Within r²SCAN, LiPuClF4 (space group C2/m) is found to have a size of the spin moment per plutonium atom with spin-orbit interaction included of 3.30 μB.
Bi$_{2}$LaO$_{4}$Se (space group P4/mmm) was studied in r²SCAN, where its size of the spin moment per selenium atom with spin-orbit interaction included equals 0.73 μB and its net spin magnetisation including spin-orbit coupling equals 0.98 μB per formula unit.
HfMnTa (space group Imma) was studied in r²SCAN, where its size of the spin moment per hafnium atom with spin-orbit interaction included equals 0.38 μB, its size of the spin moment per tantalum atom with spin-orbit interaction included equals 0.41 μB, its size of the spin moment per manganese atom with spin-orbit interaction included equals 2.10 μB and its net spin magnetisation including spin-orbit coupling equals 0.71 μB per formula unit.
Au$_{2}$Hf$_{6}$Mn (space group Pmc2$_{1}$) was studied in r²SCAN, where its size of the spin moment per manganese atom with spin-orbit interaction included equals 1.02 μB.